DFT results

a free-standing (100) film of 6 cation layers cut from polar orthorhombic (Pca21) Hf0.5Zr0.5O2, polar axis c, Hf and Zr in alternate planes, 1×2 cell, bare, doped with 2 Y for Hf and 1 O vacancy per 51 Å² cell, dopants in the middle layers by one-shot HSE06 on r2SCAN+rVV10 orbitals and geometries (remark: not checked against measurements; the doped film is only metastable) -> dopant solution energy (bixbyite Y2O3 consumed, monoclinic HfO2 formed) 0.586 eV per Y
bare tungsten(110), reaction AlMe2(OiPr) → AlC4H10O* + CH3* (AlMe2(OiPr) = isopropoxodimethylaluminium) at a full inhibitor layer of acetylacetone (enol) (bound by Hacac → C5H7O2* + ½ H2; 2.7 per nm²), less one molecule per cell,, in-plane cell area 1.48 nm² by rev-vdW-DF2//r2SCAN+rVV10 (remark: not checked against measurements) -> ΔE, separated reactants → adsorbed products -2.50 eV
amorphous In-Ga oxide (In:Ga = 3:1), O atom (bonded to 2 In and 1 Ga; to 3 In and 1 Ga without the defect; 1.90 Å from the defect) at an O vacancy (charge +2; the missing O was bonded to 2 In and 1 Ga; nearest metals In at 2.5 Å, In at 2.6 Å, Ga at 2.9 Å, Ga at 3.1 Å and In at 3.5 Å) by LAK on r2SCAN geometries (remark: such values missed their lab check; a learned potential made the glass) -> ¹⁷O quadrupolar coupling constant C_Q 3.57 MHz
a-SiCN:H with 39 at.% H (modeled as Si36N22C28H54), reaction Si-CH3 + NH3 → Si-NH2 + CH4 of one molecule with one Si-CH3 bond, at one 1.85 Å bond picked for a low product, with the attacked Si bonded to 2 N and 2 C, and the leaving C to 3 H and 1 Si at angles of 108°, 110° and 114° to the bond, before the molecule comes by r2SCAN+rVV10 (remark: the glass is a bond-switching model) -> Bader charge on Si at the site of attack 2.96 e, net atomic charge of the leaving C from Bader analysis -0.75 e
ruthenium acetylacetonate Ru(acac)3 on ruthenium (0001) precovered with aluminum at 13.2 atoms/nm², 1.59 nm² cell, acac: acetylacetonate by r2SCAN+rVV10//rev-vdW-DF2 (remark: the same calculation in rev-vdW-DF2 missed its lab check on clean surfaces; the search may have missed a lower arrangement of the layer; it binds differently on the clean surface) -> adsorption energy relative to that on the clean surface (positive = destabilized) 3.11 eV
gaseous Al(iBu)3, name: triisobutylaluminium (TIBA) by PBE0-D3(BJ)//ωB97X-D3(BJ) (remark: not checked against measurements; the ion is at best metastable) -> adiabatic electron affinity (AEA) 0.16 eV, VDE of the anion 0.93 eV
gas-phase dissociative electron attachment e⁻ + YEtCl2 → YEtCl + Cl⁻ by CCSD(T)//ωB97X-D3(BJ) (remark: not checked against measurements) -> 0 K thermochemical threshold energy 2.02 eV
CuAl2 [#140], V_Cu–O complex, O coordinated by 4 Al, vacancy formation energy included, O referenced to O2 gas and removed Cu to elemental Cu by PBEsol on rescaled r2SCAN geometries (remark: not checked against measurements) -> solution energy E_sol excluding zero-point energy -2.70 eV, impurity solution energy after r2SCAN zero-point correction -2.67 eV
SiOCH model surface of methylated a-SiO2 (2.8 Si-CH3/nm², 1.4 OH/nm²), reaction OH* + FC6H4NH2 → C6H5FN* + H2O, at a gas pressure of 10 Pa, in a 1.45 nm² simulation cell by transition-state theory on ωB97M-V//r2SCAN+rVV10 (remark: not checked against measurements; one patch of a glass that a learned potential made; the slab may have a lower form; with estimated vibrations) -> Arrhenius activation energy for desorption of the gaseous product at 250 °C 0.36 eV, decadic logarithm of the rate constant for release of the gaseous product from the surface in s⁻¹ at 250 °C 12.9
the aqueous equilibrium [MoO2F(OH)(H2O)2] ⇌ [MoO3F(H2O)]⁻ + H2O + H⁺ by ωB97M-V/SMD//B3LYP-D4 with no outer waters and a literature proton hydration energy (remark: this method missed its lab check; the method's mean absolute error on like measurements is 4.1 log units) -> negative base-10 logarithm of the acid dissociation constant at 25 °C 0.2, standard free energy of reaction (ΔG°_r, 25 °C) 0.9 kJ/mol
H-terminated Si(110), reaction BCl3(g) + H* → BCl2* + HCl(g) (exchange with a surface group; the two bonds swap partners) at a surface Si atom, in-plane supercell area 1.25 nm² by ωB97M-V//r2SCAN+rVV10 with a CCSD(T) cluster correction (remark: not checked against measurements) -> pre-reaction adsorption energy, negative when bound -0.32 eV, reaction energy ΔE, separated reactants → separated products 0.75 eV, reaction energy excluding product desorption (separated reactants to adsorbed products) 0.59 eV, energy of desorption of the gaseous product 0.16 eV
splitting of adsorbed MoF6 into adsorbed MoF5 and one fluorine adatom on the silicon-terminated (10-11) plane of hexagonal MoSi2 by harmonic transition-state theory on rev-vdW-DF2 (remark: this method missed its lab check on barriers; the surface itself rearranges) -> log10(kf/s⁻¹) at 200 °C 6.4, log10(kf/s⁻¹) at 300 °C 7.3, log10(kf/s⁻¹) at 400 °C 8.0, lg(k_rev/s⁻¹) at 300 °C, site-normalised, unit coverages 0.7, log10 of the probability of reaction per surface impingement from the gas at 300 °C 0.0
Co substituting for Al at the Σ3 (111)[1-10] symmetric tilt grain boundary in CsCl-type RuAl, 1.62 solute atoms per nm² by DFT (LDA) -> moment on the Co solute atom 1.17 Bohr magnetons
amorphous In-Ga-Zn oxide (In:Ga:Zn = 1:1:2), Zn atom (bonded to 4 O; 3.57 Å from the defect) at an O vacancy (charge 0; the missing O was bonded to 1 Ga and 2 Zn; nearest metals Ga at 1.5 Å, Zn at 1.6 Å, Zn at 2.0 Å, Zn at 3.5 Å and Zn at 3.6 Å) by DFT (r2SCAN) (remark: not checked against measurements; a learned potential made the glass; with the core hole its sign may differ) -> Zn 1s XPS binding energy shift (initial-state approximation) referenced to the mean of all Zn sites in the defect-free film 0.20 eV, Zn 1s binding energy shift in the initial-state approximation, relative to the same atom without the defect -0.04 eV
beta-Si3N4 [P63/m], Zn on Si's site, charge -1, spin 1/2, about Cs symmetry, nucleus: N with 3 Si at 1.73 to 1.77 Å, 2.85 Å from the atom with the most spin, mean of 2 alike by DD-PBE0 on HSE06 geometries -> isotropic hyperfine parameter A_iso of ¹⁴N 4.93 MHz, ¹⁴N dipolar HFCC A_dip (A∥ = A_iso + 2A_dip) 4.10 MHz, quadrupolar coupling constant CQ for nitrogen-14 -1.66 MHz, site spin magnetisation (Voronoi-cell integration) 0.070 electrons
the transition state of the gas-phase reaction Hf(N(CH3)2)3Cp + C6H5OH → Hf(OC6H5)(N(CH3)2)3 + CpH, singlet path; second reactant: a molecular model of a phenolic hydroxyl; surface modeled: an oxidised carbon mask, or a resist by ωB97X-D3(BJ) -> imag. freq. (abs. value) 1069 cm-1, Hirshfeld partial charge summed over the first reactant's atoms 0.06 e
H2PO4⁻-mediated hydrolysis of the Si–O linkage in the SiO2 model compound Si(OSiH3)(OH)2-OSiH3 under aqueous conditions, 1 M etchant, 3 more waters treated explicitly, associative channel by PBE0-D3(BJ)/SMD//B3LYP-D4 (remark: this method missed its lab check) -> Gibbs free energy of the reactant complex relative to the separated reactants at 25 °C 5.1 kJ/mol, first transition-state free energy referenced to the reactants at infinite separation (silicon–oxygen bond formation, 25 °C) 60.1 kJ/mol, free-energy difference at 25 °C (first intermediate, an adduct, minus separated reactants) 47.3 kJ/mol, ΔG of the second intermediate vs. separated reactants (adduct, 25 °C) 51.6 kJ/mol, G_rel of the 3rd TS (Si–O bond scission with H transfer, T = 25 °C, zero at isolated reactants) 56.8 kJ/mol, free energy of the product complex with respect to the isolated reactants at 25 °C 18.0 kJ/mol
hydroxylated monoclinic HfO2 (-111) facet with 2.3 terminal OH and 2.3 μ-OH groups per nm², surface Hf atom (bonded to 6 O, and to O of the adsorbate; 1.8 Å below the adsorbate-free surface's top heavy atom; one of 2 alike) beside reacted BuPO3H2 (split into C4H10O3P (on Hf) and H (on O)), at a coverage of 0.76/nm² by PBEsol ΔSCF on r2SCAN+rVV10 geometries (remark: its lab check passed, but had no case like this; other products may be lower; less sure for a transition metal in a compound) -> ΔBE(Hf 4f7/2) vs. the substrate peak 0.11 eV
InP [F-43m], in uniaxial strain normal to (100), lateral lattice held by HSE06 on r2SCAN geometries (remark: on a coarse k-mesh that may miss the band edges) -> band-gap energy at the highest point of the r2SCAN stress–strain curve 0.00 eV
Ta_Ti point defect 1.3 Å beneath the Al-terminated (110) surface of γ-TiAl, Miller indices refer to the four-atom cell by r2SCAN+rVV10 on rescaled rev-vdW-DF2 geometries (remark: the same calculation in rev-vdW-DF2 missed its lab check on pure metals; the slab may have a lower magnetic state) -> substitution energy of Ta for Ti relative to bulk Ta and bulk Ti 0.37 eV, solute segregation energy (zero at the corresponding site 4.2 Å deep, negative where this site is more stable) 0.10 eV
aqueous-phase Si–Si bond scission by water (aided by NH3) in the Si(SiH3)(OH)2-SiH3 cluster model of Si, 1 M etchant, 3 more waters treated explicitly, associative channel by r2SCAN-D4/SMD//B3LYP-D4 (remark: this method missed its lab check; the change with temperature is unreliable) -> decadic logarithm of the Eyring–Polanyi rate per bond in s⁻¹ at 80 °C with etchant at 1 mol dm⁻³ 4.7
gas-phase reaction BH3 + HF → BH2F + H2 by ωB97M-V//PBE0-D3(BJ) -> reaction enthalpy change, ΔH_rxn (298 K) -136.0 kJ/mol, free energy change ΔG for the reaction at 298 K, 1 bar -133 kJ/mol, free energy change ΔG for the reaction at 500 K, 1 bar -132 kJ/mol, free energy change ΔG for the reaction at 700 K, 1 bar -130 kJ/mol
bond cleavage in gaseous BiCl3⁻ yielding BiCl2⁻ and a neutral Cl atom by ωB97M-V//ωB97X-D3(BJ) (remark: not checked against measurements) -> reaction energy for dissociation at 0 K 3.01 eV
reaction 3 IrCl(CO)3(g) + 13/2 SiH3N(CH3)2(g) → Ir3Si5(s) + 13/2 CH3NCH2(g) + 3/2 SiCl2(g) + 9 CO(g) + 13 H2(g) by CCSD(T) with measured sublimation enthalpies and rev-vdW-DF2's formation energy of the solid -> 298 K reaction enthalpy 6.46 eV
hexagonal La2O3, C_O, at the 1a Wyckoff position with 6 La + 6 O neighbours, average distance 2.94 Å by hybrid DFT (HSE06) (remark: r2SCAN misplaces the host's 4f levels; a charge may not be stable; the host's gap may be too narrow) -> (2+/1+) level relative to the valence band maximum 2.98 eV, (2+/1+) level's depth below the conduction band minimum 2.29 eV, (1+/0) level relative to the valence band maximum 3.00 eV, donor ionization energy (1+/0) 2.28 eV, acceptor ionization energy (0/1-) 3.01 eV, (0/1-) level's depth below the conduction band minimum 2.26 eV
Mo3Al [Pm-3n], off-center F on Al's site by RPBE (remark: not checked against measurements) -> ΔEf relative to the most stable F site (Mo-rich limit set by E_f = 0 for a native defect) 0.00 eV, ΔEf relative to the most stable F site (Al-rich limit set by E_f = 0 for a native defect) 1.76 eV, E_f − E_f,min for F sites at mid-range chemical potentials 0.50 eV
gas-phase reaction RhBr3 → RhBr2 + Br by CCSD(T)//PBE0-D3(BJ) (remark: not checked against measurements; a ground state's spin is unsure; the program warned about an electronic state) -> BDE_298 234.7 kJ/mol
the gas-phase dissociative ionization e⁻ + SF5Cl → SF5⁺ + Cl + 2 e⁻ by B2GP-PLYP-D3(BJ)//ωB97X-D3(BJ) (remark: not checked against measurements) -> 0 K thermochemical threshold energy 12.04 eV
gas-phase dissociative electron attachment e⁻ + ZnMe(SiCl3) → Zn(SiCl3) + CH3⁻ by B2GP-PLYP-D3(BJ)//ωB97X-D3(BJ) (remark: not checked against measurements) -> 0 K thermochemical threshold energy 3.01 eV
4H-SiC [P63mc], B on C's site, 4H polytype, quasi-cubic (k) C site, charge -1, no free-carrier scattering, 1e20 defects/cm³ by HSE06 (partly with r2SCAN force constants) + T-matrix and Boltzmann transport (remark: the same calculation in r2SCAN missed its lab check on dopants that give free carriers; the defect's scattering is probably a little low; the change in the bonds probably reaches beyond the atoms calculated) -> average rate of phonon scattering by defects at 2 THz 0.012 ns⁻¹, average rate of phonon scattering by defects at 3 THz 0.059 ns⁻¹, average rate of phonon scattering by defects at 4 THz 0.19 ns⁻¹, average rate of phonon scattering by defects at 6 THz 1.1 ns⁻¹, average rate of phonon scattering by defects at 8 THz 7.8 ns⁻¹, average rate of phonon scattering by defects at 12 THz 18 ns⁻¹
nitrided Si(001)/SiO2 stack, O atom (bonded to 2 Si at 1.64 Å with an angle of 134°; 2.7 Å from the defect's centre; 0.2 Å into the amorphous SiO2 from the interface) at a regular Si-Si bond with added H (charge +1; 1.2 Å into the Si from the interface) in a stack by PBEsol ΔSCF on HSE06 geometries (remark: atoms' shifts narrowly missed their lab check; one small model of the interface) -> EB(O 1s, with defect) − EB(O 1s, same atom without defect) 0.67 eV, initial-state contribution to the O 1s core-level shift relative to the same atom without the defect 0.67 eV, O 1s chemical shift due to final-state effects, relative to the same atom in the defect-free system 0.00 eV
Pt [#225], brittle cleavage parallel to the (111) crystallographic plane, cleaved between atomic layers spaced 2.27 Å apart by DFT (r2SCAN) (remark: a lower, probably false magnetic state was set aside) -> cohesive stress at a rigid separation of 0.15 Å 16.6 GPa, cohesive stress at a rigid separation of 0.3 Å 24.5 GPa, cohesive stress at a rigid separation of 0.45 Å 26.7 GPa, cohesive stress at a rigid separation of 0.6 Å 25.6 GPa, cohesive stress at a rigid separation of 0.8 Å 22.0 GPa, cohesive stress at a rigid separation of 1.05 Å 16.7 GPa